Simulation summary

Q: What does PET-OMat-S (machine-learned potential) give for CuSi₂ (space group P4/mmm, #123) (remark: without LO-TO splitting)?
A: The ω_max(Γ) is 260 1/cm.

Task: estimate the optB88-vdW result for CuAg2Sn (space group I4/mmm).
Answer: average DOS within approximately ±0.2 eV of the Fermi level 0.310 states/eV per atom

Task: estimate the PBEsol result for InAl₂NAs₂ (space group Imm2, #44) (-2.25% biaxial strain in the (100) plane).
Answer: calculated minimum direct band gap 0.330 eV

Q: What does MACE-MPA-0 (machine-learned potential) give for Mg₂Ge₄Te₂SSe₃ (space group Cm, #8)?
A: The cell volume per atom is 24.5 Å³ per atom.